Computed values

- monoclinic hafnium oxide (P21/c), S–Ca complex (SO–CaHf), ground-state structure at each charge state q: HSE06 hybrid DFT (remark: not checked against measurements) ΔE^f (q = -2, EF = Ev, hydrostatic, ΔV/V0 = -1.5%) 228 meV, ΔE^f (q = -2, EF = Ev, hydrostatic, ΔV/V0 = +1.5%) -218 meV, change in defect formation energy at -2% biaxial strain in the (001) plane for charge state -2, with the Fermi level at the VBM 1080 meV, change in defect formation energy at +2% biaxial strain in the (001) plane for charge state -2, with the Fermi level at the VBM -926 meV, strain-induced shift in formation energy for charge state q = -2 with EF at the valence band maximum, uniaxial stress along [100], ε = -1% 122 meV, strain-induced shift in formation energy for charge state q = -2 with EF at the valence band maximum, uniaxial stress along [100], ε = +1% -133 meV
- non-crystalline Ga-Zn oxide of metal composition Ga:Zn = 1:2, Zn atom (neighbours O at 1.94, 1.98 and 2.02 Å; H at 1.60 Å; nearest metal Zn at 2.65 Å; 1.6 Å from the defect) at an O vacancy holding one H (charge -1; as H on metal; the missing O was bonded to 1 Ga and 2 Zn; nearest metals Zn at 1.3 Å, Zn at 2.0 Å, Ga at 2.7 Å, Ga at 3.2 Å and Ga at 3.4 Å): LAK on r2SCAN geometries (remark: such values missed their lab check; a learned potential made the glass; metals trap two of the electrons, and in HSE06 such forms are almost never as stable as charge +1) ⁶⁷Zn quadrupole coupling constant (C_Q) 19.5 MHz, EFG asymmetry parameter η 0.72
- perovskite BaZrO3 with 1 Bi for Ba and 1 K for Ba in 8 formula units, lowest arrangement found, stress-free, space group Pm, pseudocubic axes a ≤ b ≤ c: PBEsol on r2SCAN+rVV10 geometries (remark: not checked against measurements) mean Z*aa(Ba) 2.68 e, average Z*bb(Ba) 2.76 e, average c-axis Born charge of barium 2.76 e, mean Z*aa(K) 1.29 e, average Z*bb(K) 1.22 e, average c-axis Born charge of potassium 1.24 e
- the gas-phase ligand exchange Rh(acac)(cod) + Al(CH3)2Cl → Rh(cod)Cl + Al(acac)(CH3)2, acac: acetylacetonate, cod: 1,5-cyclooctadiene: PBE0-D3(BJ)//ωB97X-D3(BJ) (remark: not checked against measurements) enthalpy of the singlet transition state for step 1 of 2 relative to the separated reactants at 298 K -39.2 kJ/mol
- product adduct in the gas-phase ligand-exchange reaction of TaH2(CH3O)3 with SiH4 to give TaH3(CH3O)2 and SiH3OCH3, total electron spin 0: r2SCAN-D4//ωB97X-D3(BJ) (remark: not checked against measurements) enthalpy minus the summed enthalpies of the isolated reactants, all at 298 K 25.5 kJ/mol
- gaseous Co(allyl)(CO)2, name: (allyl)dicarbonylcobalt: G0W0@ωB97X-D3(BJ)//ωB97X-D3(BJ) (remark: not checked against measurements) electron binding energy of occupied level 7, numbered downward from the highest with degenerate levels taken together 14.6 eV, electron binding energy of occupied level 8, numbered downward from the highest with degenerate levels taken together 15.0 eV, electron binding energy of occupied level 9, numbered downward from the highest with degenerate levels taken together 15.6 eV, electron binding energy of occupied level 10, numbered downward from the highest with degenerate levels taken together 15.8 eV, electron binding energy of occupied level 11, numbered downward from the highest with degenerate levels taken together 16.7 eV, electron binding energy of occupied level 12, numbered downward from the highest with degenerate levels taken together 18.6 eV
- interstitial Zn in amorphous SiOCN containing 11% H, total charge +1, EF halfway between the band edges, sample mean over cells with the metal at each cell's lowest-energy site: DD-PBE0 on r2SCAN geometries (remark: not checked against measurements; the glass is a bond-switching model) solution energy relative to a free zinc atom 0.68 eV
- zinc-blende gallium phosphide, Zn–O complex (ZnGa–OP), charge -1, spin 1/2, about Cs symmetry, nucleus: P with 4 Ga at 2.35 to 2.39 Å, 2.39 Å from the atom with the most spin: r2SCAN on HSE06 geometries (remark: this charge is never the stable one; the isotropic part lacks core polarization) ³¹P Fermi contact hyperfine constant 93.8 MHz, anisotropic part of the ³¹P hyperfine tensor, (A∥ − a_iso)/2 13.9 MHz